Calculated properties

CrFe₅O₂₄P₆ (R3, rhombohedral) was studied in r2SCAN+U, where its volume equals 11.8 Å^3/atom. Bi₂Mg₄O₉ (P3̄c1, trigonal) was studied in r2SCAN, where its volume equals 11.5 Å^3/atom. Within r2SCAN, Bi₂LiNi (P3̄m1, trigonal) is found to have a volume of 21.8 Å^3/atom. Within HSE06, In2SnTe (I-42d) is found to have a volume of 36.5 Å^3/atom. Within r2SCAN, In₄Se₄Sn (Pa3̄, cubic) is found to have a volume of 29.9 Å^3/atom. IrAsTe (P213) was studied in r2SCAN, where its volume equals 19.9 Å^3/atom. FeGe₄Mn₃ScY (Pmm2, orthorhombic) was studied in r2SCAN, where its volume equals 17.1 Å^3/atom. ordered Ta₀.₅Nb₀.₅S₂ (Pm, monoclinic) was studied in vdW-DF3-opt2, where its volume equals 19.2 Å^3/atom. Within r2SCAN+rVV10, Na2AgP (Cmcm) is found to have a volume of 21.1 Å^3/atom. Al₂GeSc (P4/mmm, tetragonal) was studied in r2SCAN+rVV10, where its volume equals 17.2 Å^3/atom. Fe₄O₉Ti₂ (P1, triclinic) was studied in r2SCAN+U, where its volume equals 10.5 Å^3/atom. Dy₄O₁₄SnTi₃ (R3̄m, rhombohedral) was studied in r2SCAN, where its volume equals 11.9 Å^3/atom.